1. tetragonal MoSrS4 (space group I41/amd, #141), +1.5% (001) biaxial strain: DFT-PBEsol V/N 28.7 A^3/atom
2. YAlI (space group P-3m1): vdW-DF2 DOS near E_F (about ±0.2 eV) 0.362 states/eV per atom
3. cubic lead metastannate (space group Fd-3m, #227): rev-vdW-DF2 DOS near E_F (about ±0.4 eV) 0.756 states/eV per atom
4. monoclinic Nb4HfN5 (space group C2/m, #12): DFT (r2SCAN) V/N 11.0 A^3/atom
5. orthorhombic C3H20N4O10 (space group Fmm2, #42), at 1 GPa: HSE06+D3(BJ) CBM effective mass 0.64 m₀
6. InAlAs2 (space group P3m1): SCAN CBM effective mass 0.07 m₀
7. orthorhombic MgSrSi (space group Pnma, #62), +1% uniaxial deformation along [100]: hybrid DFT (HSE06) maximum first-shell Mg–neighbour separation r_max 2.963 angstrom, strain averaged over the two transverse directions -0.184 %
8. hexagonal Hf3Zr3GeSi2 (space group P-62m, #189): PET-OMat-S (machine-learned potential) V/N 19.6 A^3/atom